| crystal | space group | system | theory | remark | formation energy [eV/atom] |
|---|---|---|---|---|---|
| S6 Sn1 Ta1 V1 | Cm | - | rev-vdW-DF2 | - | -0.87 |
| Ba1 Sr4 Y4 | I4/mmm | - | SevenNet-l3i5 (machine-learned potential) | - | 0.23 |
| CrRh2 | Pnma | - | DFT-PBEsol | - | -0.13 |
| Co4 Pd3 | C2/m | spins ferromagnetic | BEEF-vdW | doubtful: it includes the strain energy of another functional's geometry | 0.09 |